Computed values

- Cs$_8$Au$_3$I$_4$ [C2/m]: r2SCAN+rVV10 net magnetic moment μ 0.0 μB per atom